{"formula": "CeHICl", "sg": "P63mc, #186", "xc": "r²SCAN+rVV10", "electron DOS mass m_de [m0]": 24, "effective DOS N_c (T = 300 K) [per cm³]": 3e+21, "energy separation to the next conduction band of the same spin [eV]": 0.00, "separation between E_c↑ and E_c↓ [eV]": 0.78, "effective hole mass for density of states calculations [m0]": 24, "N_v at 300 K [per cm³]": 2.9e+21}
{"formula": "Ag5VS4Br2", "sg": "Amm2", "xc": "r2SCAN", "electron DOS mass m_de [m0]": 0.73, "effective DOS N_c (T = 300 K) [per cm³]": 1.6e+19, "E_CB2 − E_CB1 [eV]": 0.29, "effective mass of a hole (m*_h) [m0]": 0.76, "effective hole mass for density of states calculations [m0]": 1.8, "N_v at 300 K [per cm³]": 6.3e+19}
{"formula": "Rb3Mg2PuCl9", "sg": "P-3m1", "xc": "r²SCAN+rVV10", "electron DOS mass m_de [m0]": 0.24, "effective DOS N_c (T = 300 K) [per cm³]": 2.9e+18, "energy separation to the next conduction band of the same spin [eV]": 0.32, "separation between E_c↑ and E_c↓ [eV]": 0.17, "effective mass of a hole (m*_h) [m0]": 44, "effective hole mass for density of states calculations [m0]": 11}
{"formula": "CaLa3Mn4O10", "sg": "Pc, #7", "xc": "r²SCAN+U", "electron DOS mass m_de [m0]": 6.2, "effective DOS N_c (T = 300 K) [per cm³]": 3.9e+20, "energy separation to the next conduction band of the same spin [eV]": 1.42, "effective mass of a hole (m*_h) [m0]": 0.93, "effective hole mass for density of states calculations [m0]": 2.2, "N_v at 300 K [per cm³]": 8.4e+19}
{"formula": "TlBa2PuF8", "sg": "I-4m2, #119", "xc": "r2SCAN", "electron DOS mass m_de [m0]": 21, "effective DOS N_c (T = 300 K) [per cm³]": 2.5e+21, "energy separation to the next conduction band of the same spin [eV]": 0.37, "separation between E_c↑ and E_c↓ [eV]": 0.02, "effective hole mass for density of states calculations [m0]": 22, "N_v at 300 K [per cm³]": 2.6e+21}
{"formula": "Na2Li2NpO4", "sg": "C2/m, #12", "xc": "r2SCAN", "electron DOS mass m_de [m0]": 6.8, "effective DOS N_c (T = 300 K) [per cm³]": 4.4e+20, "energy separation to the next conduction band of the same spin [eV]": 0.20, "effective mass of a hole (m*_h) [m0]": 48, "effective hole mass for density of states calculations [m0]": 26, "N_v at 300 K [per cm³]": 3.3e+21}
{"formula": "Zn4MnSe5", "sg": "R3m", "xc": "r2SCAN", "electron DOS mass m_de [m0]": 0.16, "effective DOS N_c (T = 300 K) [per cm³]": 1.6e+18, "energy separation to the next conduction band of the same spin [eV]": 0.52, "effective mass of a hole (m*_h) [m0]": 3.8, "effective hole mass for density of states calculations [m0]": 5.3, "N_v at 300 K [per cm³]": 3.1e+20}
{"formula": "Li3AgPu2Se6", "sg": "C2/m", "xc": "r2SCAN", "electron DOS mass m_de [m0]": 10, "effective DOS N_c (T = 300 K) [per cm³]": 8.5e+20, "energy separation to the next conduction band of the same spin [eV]": 0.00, "effective mass of a hole (m*_h) [m0]": 1.7, "effective hole mass for density of states calculations [m0]": 2.6, "N_v at 300 K [per cm³]": 1e+20}
{"formula": "K2Mn3Cl8", "sg": "R-3m, #166", "xc": "r²SCAN+U+rVV10", "electron DOS mass m_de [m0]": 4.8, "effective DOS N_c (T = 300 K) [per cm³]": 2.6e+20, "energy separation to the next conduction band of the same spin [eV]": 0.00, "separation between E_c↑ and E_c↓ [eV]": 0.03, "effective mass of a hole (m*_h) [m0]": 3.5, "effective hole mass for density of states calculations [m0]": 2.5}
{"formula": "C16H20F12O4", "sg": "P-1, #2", "xc": "r²SCAN+rVV10", "electron DOS mass m_de [m0]": 2.8, "effective DOS N_c (T = 300 K) [per cm³]": 1.2e+20, "E_CB2 − E_CB1 [eV]": 0.20, "effective mass of a hole (m*_h) [m0]": 32, "effective hole mass for density of states calculations [m0]": 13, "N_v at 300 K [per cm³]": 1.2e+21}
{"formula": "BaCa2S3", "sg": "P-3m1, #164", "xc": "r²SCAN+rVV10", "electron DOS mass m_de [m0]": 1.1, "effective DOS N_c (T = 300 K) [per cm³]": 2.9e+19, "E_CB2 − E_CB1 [eV]": 1.72, "effective mass of a hole (m*_h) [m0]": 0.85, "effective hole mass for density of states calculations [m0]": 0.84, "N_v at 300 K [per cm³]": 1.9e+19}
{"formula": "C6H11Cl5OZr", "sg": "P-1, #2", "xc": "r²SCAN+rVV10", "electron DOS mass m_de [m0]": 8.7, "effective DOS N_c (T = 300 K) [per cm³]": 6.5e+20, "E_CB2 − E_CB1 [eV]": 0.00, "effective mass of a hole (m*_h) [m0]": 8.3, "effective hole mass for density of states calculations [m0]": 6.3, "N_v at 300 K [per cm³]": 3.9e+20}
{"formula": "BaAuP", "sg": "P213, #198", "xc": "r²SCAN+rVV10", "electron DOS mass m_de [m0]": 2.0, "effective DOS N_c (T = 300 K) [per cm³]": 6.9e+19, "E_CB2 − E_CB1 [eV]": 0.00, "effective mass of a hole (m*_h) [m0]": 0.90, "effective hole mass for density of states calculations [m0]": 4.9, "N_v at 300 K [per cm³]": 2.7e+20}
{"formula": "SrAcVO4", "sg": "I4mm, #107", "xc": "r²SCAN+U", "electron DOS mass m_de [m0]": 2.3, "effective DOS N_c (T = 300 K) [per cm³]": 8.9e+19, "energy separation to the next conduction band of the same spin [eV]": 1.06, "effective mass of a hole (m*_h) [m0]": 11, "effective hole mass for density of states calculations [m0]": 11, "N_v at 300 K [per cm³]": 9.7e+20}
{"formula": "C30H22N2", "sg": "P-1, #2", "xc": "r²SCAN+rVV10", "electron DOS mass m_de [m0]": 6.8, "effective DOS N_c (T = 300 K) [per cm³]": 4.5e+20, "E_CB2 − E_CB1 [eV]": 0.21, "effective mass of a hole (m*_h) [m0]": 2.6, "effective hole mass for density of states calculations [m0]": 4.0, "N_v at 300 K [per cm³]": 2e+20}
{"formula": "MnInBr3", "sg": "Pnma, #62", "xc": "r²SCAN+U+rVV10", "electron DOS mass m_de [m0]": 1.5, "effective DOS N_c (T = 300 K) [per cm³]": 4.4e+19, "energy separation to the next conduction band of the same spin [eV]": 0.00, "effective mass of a hole (m*_h) [m0]": 1.2, "effective hole mass for density of states calculations [m0]": 2.1, "N_v at 300 K [per cm³]": 7.7e+19}
{"formula": "Nb9O21(AsO4)", "sg": "C2, #5", "xc": "r2SCAN", "electron DOS mass m_de [m0]": 2.1, "effective DOS N_c (T = 300 K) [per cm³]": 7.8e+19, "E_CB2 − E_CB1 [eV]": 0.30, "effective mass of a hole (m*_h) [m0]": 6.2, "effective hole mass for density of states calculations [m0]": 5.9, "N_v at 300 K [per cm³]": 3.6e+20}
{"formula": "Na2Y3AgSe6", "sg": "C2/m, #12", "xc": "r²SCAN+rVV10", "electron DOS mass m_de [m0]": 1.5, "effective DOS N_c (T = 300 K) [per cm³]": 4.7e+19, "E_CB2 − E_CB1 [eV]": 0.36, "effective mass of a hole (m*_h) [m0]": 0.73, "effective hole mass for density of states calculations [m0]": 1.7, "N_v at 300 K [per cm³]": 5.5e+19}
{"formula": "NaAlCrF6", "sg": "Imma, #74", "xc": "r²SCAN+U", "electron DOS mass m_de [m0]": 2.0, "effective DOS N_c (T = 300 K) [per cm³]": 7.2e+19, "energy separation to the next conduction band of the same spin [eV]": 0.31, "separation between E_c↑ and E_c↓ [eV]": 1.21, "effective mass of a hole (m*_h) [m0]": 20, "effective hole mass for density of states calculations [m0]": 13}
{"formula": "Ca3TeSe2", "sg": "P-3m1, #164", "xc": "r²SCAN+rVV10", "electron DOS mass m_de [m0]": 1.0, "effective DOS N_c (T = 300 K) [per cm³]": 2.5e+19, "E_CB2 − E_CB1 [eV]": 1.51, "effective mass of a hole (m*_h) [m0]": 0.74, "effective hole mass for density of states calculations [m0]": 1.2, "N_v at 300 K [per cm³]": 3.4e+19}
{"formula": "RbSrScF6", "sg": "Imma", "xc": "r2SCAN", "electron DOS mass m_de [m0]": 2.1, "effective DOS N_c (T = 300 K) [per cm³]": 7.5e+19, "E_CB2 − E_CB1 [eV]": 0.12, "effective mass of a hole (m*_h) [m0]": 6.8, "effective hole mass for density of states calculations [m0]": 16, "N_v at 300 K [per cm³]": 1.6e+21}
{"formula": "HgPaF6", "sg": "Fm-3m, #225", "xc": "r2SCAN", "electron DOS mass m_de [m0]": 13, "effective DOS N_c (T = 300 K) [per cm³]": 1.2e+21, "energy separation to the next conduction band of the same spin [eV]": 0.77, "separation between E_c↑ and E_c↓ [eV]": 0.76, "effective mass of a hole (m*_h) [m0]": 6.3, "effective hole mass for density of states calculations [m0]": 7.0}
{"formula": "CsMoO2(NO3)3", "sg": "C2, #5", "xc": "r2SCAN", "electron DOS mass m_de [m0]": 12, "effective DOS N_c (T = 300 K) [per cm³]": 1e+21, "E_CB2 − E_CB1 [eV]": 0.01, "effective hole mass for density of states calculations [m0]": 21, "N_v at 300 K [per cm³]": 2.4e+21, "valence-band separation E_v1 − E_v2 [eV]": 0.00}
{"formula": "K2Sn2Si2O7", "sg": "P-3m1", "xc": "r2SCAN", "electron DOS mass m_de [m0]": 0.95, "effective DOS N_c (T = 300 K) [per cm³]": 2.3e+19, "E_CB2 − E_CB1 [eV]": 2.59, "effective mass of a hole (m*_h) [m0]": 1.9, "effective hole mass for density of states calculations [m0]": 2.0, "N_v at 300 K [per cm³]": 7e+19}